Within CCSD(T)//ωB97X-D3(BJ), the gas-phase dissociative electron attachment e⁻ + Si(NH2)(NMe2)2 → Si(NH2)(NMe2) + NMe2⁻ (remark: not checked against measurements) is found to have an Eth (thermochemical, 0 K) of 1.34 eV.

ion-pair production in the gas phase (e + TaF5(PH3) → TaF4(PH3)⁺ + F⁻ + e) was studied in CCSD(T)//ωB97X-D3(BJ) (remark: not checked against measurements), where its Eth (thermochemical, 0 K) equals 9.48 eV.

Within CCSD(T)//ωB97X-D3(BJ), the gas-phase dissociative electron attachment e⁻ + BF3(PMe3) → BF2(PMe3)⁻ (as loosely held pieces) + F (remark: not checked against measurements) is found to have an Eth (thermochemical, 0 K) of 6.46 eV.

Within B2GP-PLYP-D3(BJ)//ωB97X-D3(BJ), the gas-phase ion-pair formation e⁻ + CoCp(CO)(OH2) → CoCp(CO)⁻ + H2O⁺ + e⁻ (remark: not checked against measurements; a ground state's spin is unsure; spin-contaminated) is found to have an Eth (thermochemical, 0 K) of 11.81 eV.

Within CCSD(T)//ωB97X-D3(BJ), the gas-phase dissociative ionization e⁻ + TiF4(NCMe) → TiF4 + MeCN⁺ + 2 e⁻ (NCMe: acetonitrile) (remark: not checked against measurements; some of this molecule's thresholds have a large triples correction) is found to have an Eth (thermochemical, 0 K) of 12.72 eV.

Within r2SCAN-D4//ωB97X-D3(BJ), gas-phase dissociative attachment (e + Fe(CO)4(PF3) → CO + Fe(CO)3(PF3)⁻) (remark: not checked against measurements; the double hybrid and the other functionals disagree) is found to have an Eth (thermochemical, 0 K) of -0.81 eV.

Within PBE0-D3(BJ)//ωB97X-D3(BJ), the gas-phase dissociative electron attachment e⁻ + MoCl4(thf)2 → MoCl3(thf)2⁻ + Cl (thf: tetrahydrofuran) (remark: not checked against measurements) is found to have an Eth (thermochemical, 0 K) of 1.54 eV.

the gas-phase dissociative electron attachment e⁻ + Cu(OH)(iPr-amd) → Cu(OH)⁻ + iPr-amd (iPr-amd: N,N'-diisopropylacetamidinato) was studied in r2SCAN-D4//ωB97X-D3(BJ) (remark: not checked against measurements), where its Eth (thermochemical, 0 K) equals 1.91 eV.

Within r2SCAN-D4//ωB97X-D3(BJ), the gas-phase dissociative ionization e⁻ + SiCl3(iPr-amd) → SiCl3⁺ + iPr-amd + 2 e⁻ (iPr-amd: N,N'-diisopropylacetamidinato) (remark: not checked against measurements) is found to have an Eth (thermochemical, 0 K) of 11.87 eV.

the gas-phase ion-pair formation e⁻ + BMe2(tBu) → BMe(tBu)⁺ + CH3⁻ + e⁻ was studied in PBE0-D3(BJ)//ωB97X-D3(BJ) (remark: not checked against measurements), where its Eth (thermochemical, 0 K) equals 10.15 eV.

Within B2GP-PLYP-D3(BJ)//ωB97X-D3(BJ), the gas-phase dissociative electron attachment e⁻ + ScH(OiPr)2 → ScH(OiPr)⁻ + OiPr (remark: not checked against measurements) is found to have an Eth (thermochemical, 0 K) of 4.61 eV.

the gas-phase ion-pair formation e⁻ + V(NtBu)H3 → VH3⁻ + NtBu⁺ (rearranged) + e⁻ was studied in ωB97M-V//ωB97X-D3(BJ) (remark: not checked against measurements; unsure, as CCSD(T) disagrees; the double hybrid and the other functionals disagree), where its Eth (thermochemical, 0 K) equals 8.33 eV.

the gas-phase dissociative ionization e⁻ + Si(OH)2(OEt)2 → Si(OH)(OEt)2 + OH⁺ + 2 e⁻ was studied in CCSD(T)//ωB97X-D3(BJ) (remark: not checked against measurements), where its Eth (thermochemical, 0 K) equals 18.87 eV.

the gas-phase ion-pair formation e⁻ + As(OH)(OiPr)2 → As(OiPr)2⁺ + OH⁻ + e⁻ was studied in ωB97M-V//ωB97X-D3(BJ) (remark: not checked against measurements), where its Eth (thermochemical, 0 K) equals 8.76 eV.

the gas-phase dissociative electron attachment e⁻ + S(OiPr)2 → S(OiPr) + OiPr⁻ was studied in PBE0-D3(BJ)//ωB97X-D3(BJ) (remark: not checked against measurements), where its Eth (thermochemical, 0 K) equals 1.00 eV.

Within PBE0-D3(BJ)//ωB97X-D3(BJ), the gas-phase dissociative electron attachment e⁻ + GaMe2(hmds) → GaMe2⁻ + hmds (hmds: bis(trimethylsilyl)amido) (remark: not checked against measurements) is found to have an Eth (thermochemical, 0 K) of 3.12 eV.